DFT results

| crystal | symmetry | functional | result |
|---|---|---|---|
| ScNiRuSn | F-43m, #216 | r2SCAN | absorption of a small sphere in water (400 to 700 nm) 14 μm²/μm³; absorption of a small sphere in water (700 to 1350 nm) 6.1 μm²/μm³ |
| V₂CoPt₃ | Cmmm, #65 | r2SCAN | mean Bader charge (V) 1.22 e; mean Bader charge (Co) 0.30 e; mean Bader charge (Pt) -0.91 e |